Simulation summary

| Compound | Space group | Case | Method | Remark | ΔE<sub>f</sub> [eV] |
|---|---|---|---|---|---|
| Sn<sub>4</sub>ZnRu | I4/mcm, no. 140 | neutral Zn-on-Sn antisite, 24-atom simulation cell, with respect to the elemental phases | vdW-DF3-opt2 | doubtful: it includes the strain energy of another functional's geometry | 0.00 |
| Zn<sub>2</sub>Mg<sub>2</sub>CsAs<sub>3</sub> | P-4m2, no. 115 | neutral Cs vacancy defect, 32-atom simulation cell, with respect to the elemental phases | PBEsol | - | 2.73 |
| Sc<sub>5</sub>As<sub>3</sub> | P6<sub>3</sub>/mcm, no. 193 | neutral Sc vacancy defect (15-fold site), supercell of 48 atoms, under scandium-rich conditions | HSE06 | doubtful: it includes the strain energy of another functional's geometry | 2.08 |
| Mo<sub>2</sub>Ta<sub>2</sub>Se<sub>5</sub>Te<sub>3</sub> | P3m1, no. 156 | neutral Ta interstitial, 36-atom simulation cell, with respect to the elemental phases | mBEEF | doubtful: it includes the strain energy of another functional's geometry | 1.87 |